{"formula": "ordered AlP0.5As0.5", "sg": "R3m, #160", "case": "-3.6% equibiaxial strain in (11-20), other strain components zero", "xc": "DFT-PBEsol", "remark": "without LO-TO splitting", "highest optical phonon frequency at Γ [cm-1]": 459}
{"formula": "PbS", "case": "sheet", "xc": "DFT-PBEsol", "ionization potential [eV]": 4.42}
{"formula": "NaLi2F3", "sg": "Immm, #71", "case": "at p = 4.5 GPa", "xc": "PBE0@PBE", "calculated direct band gap [eV]": 11.01}
{"formula": "Rb4GaVF12", "sg": "P-3m1", "case": "+1.5% uniaxial strain along [0001]", "xc": "r2SCAN+D3(BJ)", "remark": "doubtful", "directionally averaged hole effective mass (harmonic mean) [m₀]": 6.335}